ZnIn2TeSe3 (Cm) by PET-OMat-S (machine-learned potential) -> compression modulus 28 GPa
cubic cobalt (Im-3m) by r2SCAN -> compression modulus 206 GPa [experimental value: Co (P63/mmc): bulk modulus = 186 GPa (298 K)]
trigonal Zn6P3I2Br (P31m) by PET-OMAD-S (machine-learned potential) -> compression modulus 31 GPa
rhombohedral NaLiTaNbO6 (R3) by MACE-MPA-0 (machine-learned potential) -> compression modulus 98 GPa
monoclinic Mg5Au2Zn5 (Pm) by PET-OMAD-S (machine-learned potential) -> compression modulus 54 GPa
monoclinic CoNi2PdGe2Si2 (Pm) by SevenNet-0 (machine-learned potential) -> compression modulus 137 GPa
monoclinic SnGeSi4O12 (C2) by SevenNet-l3i5 (machine-learned potential) -> compression modulus 33 GPa
monoclinic Hf2TiSi3O12 (P2) by MACE-MPA-0 (machine-learned potential) -> compression modulus 64 GPa